DFT results

## Sn substituting for O in free-standing monolayer SnO
rev-vdW-DF2 results
remark: the same atoms are lower as another defect; such values missed their lab check
(0/+1) level relative to the valence band maximum: 0.86 eV
(0/+1) level's depth below the conduction band minimum: 2.19 eV
absolute (+1/0) transition level (vacuum level = 0): -4.73 eV
(−1/0) level relative to the valence band maximum: 2.10 eV
(−1/0) level's depth below the conduction band minimum: 0.95 eV
absolute (0/-1) transition level (vacuum level = 0): -3.48 eV

## otherwise clean GaN(10-10), reaction N2H4(g) + H* → N2H3* + H2(g) (exchange with a surface group; the molecule's H atom bonds to the surface group's H atom, and the rest of the molecule stays on the surface) at a surface Ga atom, 1.32 nm² cell
r²SCAN+rVV10 results
remark: not checked against measurements; the barrier may be largely the molecule's release from another site
barrier height referenced to the adsorbed state: 2.14 eV
saddle-point energy relative to the separated reactants: -0.06 eV
E$_{a}$,rev (from adsorbed products): 1.31 eV

## the reaction NH2* → NH* + H* on Si/Ti-terminated C54-TiSi2(131) (axes a < b < c)
harmonic transition-state theory on rev-vdW-DF2 results
remark: this method missed its lab check on barriers
lg(k$_{fwd}$/s⁻¹) at 200 °C: 3.3
lg(k$_{fwd}$/s⁻¹) at 300 °C: 5.1
lg(k$_{fwd}$/s⁻¹) at 400 °C: 6.3
log10 of the reverse reaction rate per site in s⁻¹ at unit coverages and 300 °C: 0.4

## O interstitial in amorphous Ga-Zn-O (Ga:Zn = 1:2), charge 0, as a peroxide ion, with O bonded to Zn at 1.97 Å, Zn at 2.04 Å, Zn at 2.20 Å, and O bonded to Zn at 2.01 Å, Ga at 2.20 Å, Zn at 2.50 Å
r²SCAN results
remark: a learned potential made the glass
bond distance R_O–O: 1.496 Å
highest harmonic vibrational frequency of the defect atoms (host fixed): 852 1/cm
average Bader charge of those O atoms: -0.71 e

## germanium (100)-(2×1) surface, dimer dangling bonds each saturated by one H, reaction Ge-H* + SiMe3(NMe2) → Ge-SiMe3* + HNMe2 (ligand exchange on a hydrogen-ended surface), periodic surface cell, 1.28 nm²
RPBE//r²SCAN+rVV10 results
remark: not checked against measurements
adsorption energy before reaction, E(adsorbed) − E(separated): 0.32 eV
reaction energy from separated reactants to separated products: 0.15 eV
reaction energy ΔE, separated reactants → adsorbed products (before desorption): 0.27 eV
desorption energy E$_{des}$ (gaseous product): -0.12 eV

## a-SiO$_{2}$ slab with 4.1 surface OH per nm², reaction O-H* + Ru(tmm)(CO)3 → O-Ru(CO)3(tmm·H)* (Ru(tmm)(CO)3 = tricarbonyl(trimethylenemethane)ruthenium) at a full inhibitor layer of butanoic acid (bound by nPrCOOH + OH* → C4H7O2* + H2O; 3.4 per nm²), simulation cell cross-section 1.45 nm²
optB88-vdW//r²SCAN+rVV10 results
remark: not checked against measurements; an unconfirmed saddle; one patch of a glass that a learned potential made; the slab has a lower form
E$_{TS}$ − E(separated reactants): 0.90 eV
surface reaction barrier starting from the adsorbed state: 1.83 eV
transition-state destabilization by the inhibitor (positive if raised), inhibited minus uninhibited surface at their respective best sites: 1.00 eV

## the reaction Ti(N(CH3)2)2(NH)Cl* → Ti(N(CH3)2)2NCl* + H* on N/Ti-terminated TiN(100)
RPBE//rev-vdW-DF2 results
remark: this method puts whole depositions too far uphill
surface reaction energy ΔE, each adsorbate in its own cell: 0.82 eV

## amorphous In2O3, H atom (neighbours In at 1.84 Å (which has 5 O), In at 1.99 Å (4 O); nearest O at 2.50 and 2.59 Å) at interstitial H (charge -1; as H on metal; nearest metals In at 1.8 Å, In at 2.0 Å, In at 2.8 Å, In at 3.2 Å and In at 3.3 Å)
HSE06 on r²SCAN geometries results
remark: such values missed their lab check, which had only other elements; a learned potential made the glass; usually not the lowest form at this charge
²H QCC (C_Q): 0.045 MHz
η (EFG): 0.68

## reaction Ru(C2H5)Cp(CO)2* → Ru(C2H5)(CO)2* + (Cp)* on Ru(0001) precovered with 7.5 H per nm², cell cross-section 1.59 nm^2
rev-vdW-DF2 results
remark: DFT didn't follow the whole path
Ru-C bond length in the transition state (breaking bond): 2.23 Å
ν$_{imag}$ of the transition state (magnitude, slab frozen): 42 1/cm
net adsorbate charge at the transition state from Bader analysis: -0.92 e
ZPE difference between transition state and initial state: -0.08 eV

## I-substituted θ-CuAl$_{2}$(001) (Al-terminated, one Al → I, site depth 4.7 Å)
rev-vdW-DF2 results
remark: this method missed its lab check on pure metals; run without spin, though it may be magnetic
incorporation energy of I in place of Al (I supplied by gaseous HI minus ½ H$_{2}$, displaced atom going to crystalline Al): 2.13 eV

## amorphous In-Ga-Zn-O (In:Ga:Zn = 1:4:1), Ga atom (neighbours O at 1.81, 1.86, 1.87 and 2.00 Å; nearest metal Ga at 2.88 Å; 2.45 Å from the defect) at an O vacancy (charge +2; the missing O was bonded to 1 In and 2 Ga; nearest metals Ga at 2.4 Å, In at 2.5 Å, Ga at 2.9 Å, Ga at 2.9 Å and Ga at 3.3 Å)
r²SCAN ΔSCF results
remark: not checked against measurements; a learned potential made the glass; without the cell's charged background, about 0.2 eV higher per unit of positive charge
Ga 2p chemical shift in binding energy, referenced to the average of all Ga sites in the defect-free film: 0.89 eV

## scandium trialuminide (space group #221), Al randomly substituted for Sc, 12% of Sc sites, equivalent to 2.9 per 100 total lattice sites
LDA on PBEsol geometries results
density of states at the Fermi level: 0.38 states/(eV atom)